Within r²SCAN, strontium magnesium tungstate (C2/m) is found to have a ⟨q_Bader⟩(Sr) of 1.64 e, a ⟨q_Bader⟩(Mg) of 1.76 e, a ⟨q_Bader⟩(W) of 3.13 e and a ⟨q_Bader⟩(O) of -1.36 e.

Al4Sr3Si2 (C2/m) was studied in r²SCAN, where its ⟨q_Bader⟩(Sr) equals 1.35 e and its ⟨q_Bader⟩(Si) equals -2.41 e.

SnCuF5 (C2/c) was studied in r²SCAN, where its ⟨q_Bader⟩(Cu) equals 0.96 e, its ⟨q_Bader⟩(Sn) equals 2.77 e and its ⟨q_Bader⟩(F) equals -0.75 e.

Within r2SCAN+rVV10, C14H11ErN2O11 (P-1) is found to have a ⟨q_Bader⟩(N) of -1.32 e, a ⟨q_Bader⟩(H) of 0.45 e, a ⟨q_Bader⟩(Er) of 2.30 e, a ⟨q_Bader⟩(C) of 0.66 e and a ⟨q_Bader⟩(O) of -1.26 e.

Within r²SCAN, PdTbSb2 (P4/nmm) is found to have a ⟨q_Bader⟩(Tb) of 1.60 e, a ⟨q_Bader⟩(Pd) of -0.63 e and a ⟨q_Bader⟩(Sb) of -0.49 e.

Within r2SCAN+U+rVV10, ZrFeCl6 (C2/c) is found to have a ⟨q_Bader⟩(Fe) of 1.37 e, a ⟨q_Bader⟩(Zr) of 2.46 e and a ⟨q_Bader⟩(Cl) of -0.64 e.

TiNaRbS3 (Cmcm) was studied in r2SCAN+rVV10, where its ⟨q_Bader⟩(Rb) equals 0.84 e, its ⟨q_Bader⟩(Na) equals 0.85 e, its ⟨q_Bader⟩(Ti) equals 1.84 e and its ⟨q_Bader⟩(S) equals -1.18 e.

Ce2KSe3 (P63/mmc) was studied in r2SCAN+rVV10, where its ⟨q_Bader⟩(K) equals 0.80 e, its ⟨q_Bader⟩(Ce) equals 1.66 e and its ⟨q_Bader⟩(Se) equals -1.37 e.

Within r²SCAN, Ga6CuCo5 (P2/m) is found to have a ⟨q_Bader⟩(Co) of -0.31 e, a ⟨q_Bader⟩(Cu) of -0.19 e and a ⟨q_Bader⟩(Ga) of 0.29 e.

Within r²SCAN, Au4Cs5Br (Immm) is found to have a ⟨q_Bader⟩(Cs) of 0.80 e, a ⟨q_Bader⟩(Au) of -0.79 e and a ⟨q_Bader⟩(Br) of -0.84 e.

Ru6Zr5Hf (Immm) was studied in r²SCAN, where its ⟨q_Bader⟩(Hf) equals 1.55 e, its ⟨q_Bader⟩(Zr) equals 1.56 e and its ⟨q_Bader⟩(Ru) equals -1.56 e.

Within r²SCAN, Y4PdSe2S (P2/m) is found to have a ⟨q_Bader⟩(Y) of 1.74 e, a ⟨q_Bader⟩(Pd) of -2.16 e, a ⟨q_Bader⟩(Se) of -1.56 e and a ⟨q_Bader⟩(S) of -1.68 e.

Within r²SCAN, hexagonal ReB2 (P63/mmc) is found to have a ⟨q_Bader⟩(Re) of 0.55 e and a ⟨q_Bader⟩(B) of -0.27 e.

wurtz-stannite MnCu2SiS4 was studied in r²SCAN, where its ⟨q_Bader⟩(Cu) equals 0.54 e, its ⟨q_Bader⟩(Mn) equals 1.23 e, its ⟨q_Bader⟩(Si) equals 2.64 e and its ⟨q_Bader⟩(S) equals -1.24 e.

Sn3Sc (Cmcm) was studied in r²SCAN, where its ⟨q_Bader⟩(Sc) equals 1.43 e and its ⟨q_Bader⟩(Sn) equals -0.48 e.

BaIn3Sn2 (C2/m) was studied in r²SCAN, where its ⟨q_Bader⟩(Ba) equals 1.26 e, its ⟨q_Bader⟩(In) equals -0.01 e and its ⟨q_Bader⟩(Sn) equals -0.62 e.